## Bi$_{4}$In$_{2}$S$_{9}$ [P$\bar{3}$c1], $\mathrm{V_{In}}$
r2SCAN+rVV10 with HSE06 band edges results
(3+/+) charge transition level above the VBM: 0.37 eV
(3+/+) charge transition level below the CBM: 0.89 eV
(+/3-) charge transition level above the VBM: 0.48 eV
(+/3-) charge transition level below the CBM: 0.78 eV

## Sc$_{2}$SeS$_{2}$ [Immm], $\mathrm{V_{S}}$
r2SCAN with HSE06 band edges results
remark: further charges may be stable
(2+/+) charge transition level above the VBM: 1.55 eV
(2+/+) charge transition level below the CBM: 0.57 eV
(+/0) charge transition level above the VBM: 1.92 eV
(+/0) charge transition level below the CBM: 0.21 eV

## K4B10O15(OH)4 [C2/c], interstitial H
HSE06 hybrid DFT results
(+/-) charge transition level above the VBM: 4.11 eV
(+/-) charge transition level below the CBM: 2.90 eV

## SrCu$_{2}$GeS$_{4}$ [P3$_{2}$21], $\mathrm{Cr_{Cu}}$
HSE06 hybrid DFT results
(+/0) charge transition level above the VBM: 1.06 eV
(+/0) charge transition level below the CBM: 1.33 eV

## SrCaMgSbAs [Cmc2$_{1}$], $\mathrm{Ni_{Mg}}$
HSE06 hybrid DFT results
(0/-) charge transition level above the VBM: 0.62 eV
(0/-) charge transition level below the CBM: 0.94 eV

## ZnAlON [Pmc21], C on O's site
HSE06 hybrid DFT results
(+/0) charge transition level above the VBM: 0.64 eV
(+/0) charge transition level below the CBM: 2.80 eV
(0/-) charge transition level above the VBM: 1.55 eV
(0/-) charge transition level below the CBM: 1.89 eV
(-/2-) charge transition level above the VBM: 2.88 eV
(-/2-) charge transition level below the CBM: 0.56 eV

## antifluorite dimagnesium germanide, $\mathrm{B_{Ge}}$
r2SCAN with HSE06 band edges results
(0/-) charge transition level above the VBM: 0.02 eV
(0/-) charge transition level below the CBM: 0.49 eV

## Y$_{2}$(CO$_{3}$)$_{3}$ (diyttrium tricarbonate) [I2$_{1}$3], $\mathrm{V_{O}}$, site 12b at 0.48 0 0.25
r2SCAN with HSE06 band edges results
(2+/+) charge transition level above the VBM: 2.88 eV
(2+/+) charge transition level below the CBM: 4.85 eV
(+/0) charge transition level above the VBM: 3.28 eV
(+/0) charge transition level below the CBM: 4.45 eV
(0/-) charge transition level above the VBM: 6.40 eV
(0/-) charge transition level below the CBM: 1.33 eV